- Ruddlesden-Popper Sr4Ti3O10 with 2 Al for Ti and 1 O vacancy in 2 formula units, lowest arrangement found, stress-free, space group Amm2, the ideal Ruddlesden-Popper cell's axes a ≤ b, single domain at 0 K and fixed strain: r²SCAN+rVV10 with PBEsol's Born charges and ε∞ (remark: this method missed its lab check) effective k value along b over ±1 MV/cm 44.7, field-induced polarization along b at 1 MV/cm 3.87 μC/cm2, energy-storage density W at E = 1 MV/cm (E ∥ b) 1.91 J/cm³
- Ruddlesden-Popper Sr3Ti2O7, (001) film at -3% biaxial strain, space group Ccce, the ideal Ruddlesden-Popper cell's axes a ≤ b, single domain at 0 K and fixed strain: DFT-LDA (remark: the same calculation in r2SCAN+rVV10 missed its lab check) relative permittivity normal to the film between −1 and +1 MV/cm 35.1, induced out-of-plane polarisation at a field of 1 MV/cm 3.02 μC/cm2, dielectric energy storage density under a field of 1 MV/cm perpendicular to the film 1.52 J/cm³